Simulation summary

## ScRbSiO4 (I-4, tetragonal)
r2SCAN meta-GGA results
density: 2.82 g/cm³
energy above competing phases: 81 meV/atom
cohesive energy: 6.03 eV/atom

## Hf4Os3Zn intermetallic (Im-3m, cubic)
r2SCAN meta-GGA results
density: 16.26 g/cm³
energy above competing phases: 11 meV/atom
cohesive energy: 7.05 eV/atom
states at Fermi level: 0.11 per eV per atom

## Ba4PbTi3O12 (barium lead titanium oxide) (Pm, monoclinic)
DFT (PBEsol) results
density: 6.74 g/cm³
energy above competing phases: 10 meV/atom

## InZnMgBiO6 (Pna21, orthorhombic)
r2SCAN meta-GGA results
density: 6.83 g/cm³
energy above competing phases: 11 meV/atom
cohesive energy: 4.20 eV/atom

## L12 In3Th
r2SCAN meta-GGA results
density: 9.08 g/cm³
energy above competing phases: -116 meV/atom
cohesive energy: 3.74 eV/atom
states at Fermi level: 0.57 per eV per atom
experiment: density 9.25 g/cm³ (L12, 298 K, X-ray powder diffraction)

## zinc blende GaAs (F-43m, cubic)
r2SCAN meta-GGA results
density: 5.28 g/cm³
energy above competing phases: -454 meV/atom
cohesive energy: 3.31 eV/atom
experiment: density 5.32 g/cm³ (zincblende, 300 K), cohesive energy 3.26 eV per atom

## chalcopyrite BeGeAs2
r2SCAN meta-GGA results
density: 4.86 g/cm³
energy above competing phases: -66 meV/atom
cohesive energy: 3.60 eV/atom

## Ta3Re3Co2B (tantalum rhenium cobalt boride) (P-62m, hexagonal)
r2SCAN meta-GGA results
density: 16.58 g/cm³
energy above competing phases: 150 meV/atom
cohesive energy: 7.20 eV/atom
states at Fermi level: 0.54 per eV per atom

## ZnMn2Ca2As2O2 (I4/mmm, tetragonal)
r2SCAN meta-GGA results
density: 4.95 g/cm³
energy above competing phases: 67 meV/atom
cohesive energy: 4.17 eV/atom

## AlNa4Si7ON11 (P31, trigonal)
r2SCAN meta-GGA results
density: 3.17 g/cm³
energy above competing phases: 18 meV/atom
cohesive energy: 5.35 eV/atom

## ThCr2Si2-type Co2LaSi2
r2SCAN meta-GGA results
density: 6.40 g/cm³
energy above competing phases: -67 meV/atom
cohesive energy: 5.20 eV/atom
states at Fermi level: 0.58 per eV per atom

## ZnCr3O4 (zinc chromium oxide) (Cm, monoclinic)
r2SCAN meta-GGA results
density: 5.09 g/cm³
energy above competing phases: 527 meV/atom
cohesive energy: 4.42 eV/atom
states at Fermi level: 0.21 per eV per atom